We ran r²SCAN on the (221) MgWRu2 surface (Fm-3m, cubic) and found that its surface energy γ is 2.86 J/m².

We ran r²SCAN on the (110) LaMoO4 surface (C2/c, monoclinic) and found that its surface energy γ is 0.89 J/m².

We ran r²SCAN on the (100) MgCu4Sn-type LaMgNi4 surface and found that its surface energy γ is 1.41 J/m².

When the (10-12) RbScO2 surface (P63/mmc, hexagonal) is calculated with r²SCAN, the surface energy γ is 0.71 J/m².

When the (112) AcBiSe surface (I4/mmm, tetragonal) is calculated with r²SCAN+rVV10, the surface energy γ is 0.72 J/m².

We ran r²SCAN on the (001) Sr3Fe2O7 surface (I4/mmm, tetragonal) and found that its surface energy γ is 0.64 J/m².

We ran r²SCAN on the (310) Nb4FeP surface (I422, tetragonal) and found that its surface energy γ is 2.56 J/m².

When the (110) Ba3Ca2Si2N6 surface (C2/c, monoclinic) is calculated with r²SCAN, the surface energy γ is 0.82 J/m².

We ran r²SCAN+rVV10 on the (010) HCl phase III surface and found that its surface energy γ is 0.12 J/m².

When the (201) L10 CoPt surface (P4/mmm, tetragonal) is calculated with r²SCAN, the surface energy γ is 2.04 J/m².

When the (201) orthorhombic perovskite TbRhO3 surface is calculated with r²SCAN+U (remark: may be polar), the surface energy γ is 1.89 J/m².

When the (10-17) ilmenite CoTiO3 surface is calculated with r²SCAN, the surface energy γ is 0.98 J/m².

We ran r²SCAN on the (01-12) SrMg(CO3)2 surface (R-3, rhombohedral) and found that its surface energy γ is 0.69 J/m².

We ran r²SCAN on the (110) CaTi2O4 surface (Cmcm, orthorhombic) and found that its surface energy γ is 1.37 J/m².

We ran r²SCAN on the (100) La3Ni4Ga4 surface (I-43m, cubic) and found that its surface energy γ is 1.40 J/m².

When the (0001) surface of Mg2PtSi (P63/mmc) is calculated with r²SCAN, the surface energy γ is 0.90 J/m².

When the (312) Rb2AsCl5 surface (I4mm, tetragonal) is calculated with r²SCAN+rVV10, the surface energy γ is 0.21 J/m².

When the (111) Hf2Ni3Al5 surface (Cmc21, orthorhombic) (NM calculation) is calculated with r²SCAN, the surface energy γ is 2.10 J/m².

When the (010) Ho4NiRh3 surface (Pmmm, orthorhombic) (NM calculation) is calculated with r²SCAN, the surface energy γ is 1.36 J/m².

When the (01-18) Be2TeSe surface (R3m, rhombohedral) is calculated with r²SCAN, the surface energy γ is 0.44 J/m².

When the (112) Ca2AuSi2 surface (Immm, orthorhombic) is calculated with r²SCAN, the surface energy γ is 0.78 J/m².

When the (10-17) O3-NaScO2 surface is calculated with r²SCAN, the surface energy γ is 1.02 J/m².

When the (011) Ag2ZnSnSe2S2 surface (C2, monoclinic) is calculated with r²SCAN+rVV10 (remark: perhaps lowered by a distortion), the surface energy γ is 0.53 J/m².

We ran r²SCAN+rVV10 on the (01-15) BiSb surface (R3m, rhombohedral) and found that its surface energy γ is 0.45 J/m².

When the (331) surface of Ga4SbAs3 (P-43m) is calculated with r²SCAN, the surface energy γ is 0.79 J/m².

We ran r²SCAN on the (21-30) TaAu2 surface (P6/mmm, hexagonal) and found that its surface energy γ is 1.78 J/m².

When the (110) Ru3Al2Si surface (Cmmm, orthorhombic) is calculated with r²SCAN, the surface energy γ is 2.59 J/m².

We ran r²SCAN on the (110) surface of CaAg9Al2 (I41/amd) (another cut) and found that its surface energy γ is 0.94 J/m².

When the (30-31) Tc3Co surface (P63/mmc, hexagonal) is calculated with r²SCAN, the surface energy γ is 2.98 J/m².

We ran r²SCAN on the (11-20) Ti2Co3Sn2 surface (R3m, rhombohedral) and found that its surface energy γ is 1.84 J/m².

When the (011) TiP2 surface (Pnma, orthorhombic) is calculated with r²SCAN, the surface energy γ is 1.20 J/m².

We ran r²SCAN on the (130) Ni5O4(AsO4)2 surface (C2/m, monoclinic) and found that its surface energy γ is 1.22 J/m².